With GW (G0W0 from PBE), we obtain for Ba2MgB2O6 [R-3m] a calculated band-gap energy of 6.88 eV.
Calculations on yttrium nickel phosphide (YNi2P2) [Fddd] with PBEsol yield a formation energy from the elements of -1.02 eV per atom.
With rVV10, we obtain for GeH3Cl [Cmc21] (+2% biaxial strain in the (001) plane) a mean atomic volume of 15.8 Å³/atom.
Calculations on strontium vanadium fluoride (SrVF6) [Fm-3m] with r2SCAN yield a spin polarization around the Fermi energy of 100 % and a maximum local spin moment of 0.872 μ_B.
Calculations on ordered Hf0.5Zr0.5SiO4 [Pm] (in the unit cell of HfZrTi2O8) with r2SCAN yield a calculated lowest direct bandgap of 4.014 eV.
With r2SCAN+D3(BJ), we obtain for Zr2GeSbTe2 [P-4m2] a crystal density of 7.593 g cm⁻³, an average nearest-neighbor distance of 2.941 Å, a cell parameter a of 4.010 Å, a c of 8.597 Å and an average Sb-site bond length (8 nearest neighbors) of 2.896 Å.
Calculations on MoOs3 [Pmmn] with r2SCAN+rVV10 yield a DOS within ~0.2 eV of E_F of 0.753 states/eV per atom.
Calculations on BaY2Se3 [P-3m1] (P3m1 order with 17% unlike pairs) with PBEsol (remark: doubtful) yield a relative energy E_rel (reference: C2/m ordering) of 20.16 meV atom⁻¹.
Calculations on barium platinum sulfide (BaPtS3) [P63/mmc] with PBEsol yield a mean atomic volume of 22.8 Å³/atom.
Calculations on uranium nickel silicide (UNi2Si2) [P4/nmm] with r2SCAN (remark: not the ground state; doubtful) yield a formation energy from the elements of -0.67 eV per atom.
With r2SCAN, we obtain for intermetallic CrPt12Zn3 [P4/mmm] (ε_biax = -1.5% in the (001) plane, all other strains zero) an average nearest-neighbor distance of 2.713 Å, a shortest Zn–X distance (X in the first shell) of 2.713 Å and a longest Zn–neighbour distance in the first coordination sphere of 2.762 Å.
Calculations on Ba2Pd2Al [Fdd2] with PET-OMat-S (machine-learned potential) yield a formation energy from the elements of -0.57 eV per atom.
Calculations on intermetallic HfMn2Cu [P4/mmm] with PET-OMat-S (machine-learned potential) yield a mean atomic volume of 14.5 Å³/atom.
With BEEF-vdW, we obtain for Mg3Cd2ZnTe6 [P-4m2] a calculated band-gap energy of 1.38 eV.
Calculations on C2N2Te [Cmce] with rVV10 yield a calculated band-gap energy of 2.78 eV.
Calculations on SrCaTi4O10 [P1] (-3% biaxial strain in the (100) plane, other dimensions held) with WC yield an electron effective mass of 1.09 m0.